Calculated properties

In6NiY (#123) | DFT (r2SCAN) | average interband contribution to Im(ε) in the 800–2500 nm range 46
SrZnO2 (R-3m) | DFT (r2SCAN) | number of electrons in occupied 3d states per Zn atom 9.8 | occupied Zn 3d band centre relative to the VBM -5.65 eV | number of electrons in occupied 2p states per O atom 5.3 | occupied O 2p band centre relative to the VBM -1.36 eV
CrPd5Bi (P4/mmm) | DFT (r2SCAN) | calculated band gap with SOC 0.00 eV
Zn8GaAl2 (C2/m) | DFT (r2SCAN) | reflectivity (450 nm) 80 % | reflectivity (550 nm) 76 % | reflectivity (633 nm) 88 % | reflectivity (650 nm) 90 %
CuMn2O6 (P-31m) | r2SCAN+U | reflectivity (450 nm) 28 % | reflectivity (550 nm) 31 % | reflectivity (633 nm) 30 % | reflectivity (650 nm) 30 %
NiMgO2 (#123) | r2SCAN+U | Ni quadrupolar coupling constant C_Q (absolute value) 1.79 MHz | highest nuclear quadrupole resonance frequency of nickel 0.894 MHz
InAu3Mn (#11) | DFT (r2SCAN) | Mn spin moment magnitude (with SOC) 4.16 μB
Cs2Hg3I8 (Cm) | r2SCAN+rVV10 | energy above the ground-state hull 0.0 meV atom⁻¹ | cohesive energy E_c 1.99 eV/atom | volumetric mass density 5.39 g cm⁻³ | heat of formation with spin-orbit effects included -0.797 eV/atom; vs measured: density 5.14 g/cm³ (single crystal)
MnCu3Se2S2 (#5) | hybrid DFT (HSE06) | calculated band gap in one spin channel 3.28 eV
La4Ba2Sb3O2 (#139) | r2SCAN+rVV10 | interband ε_2 at 0.5 eV 18 | interband ε_2 at 0.75 eV 20 | interband ε_2 at 1 eV 5.4 | interband ε_2 at 1.25 eV 7.4 | interband ε_2 at 1.5 eV 6.2 | interband ε_2 at 2 eV 4.0
C5H6N4 (P-1) | r2SCAN+rVV10 | bulk elastic modulus 16 GPa
Rb2CoCl4 (Pnma) | r2SCAN+U+rVV10 | E_VBM − E_VBM(opposite spin) 0.07 eV | conduction band edge splitting ΔE_c between spin channels 0.07 eV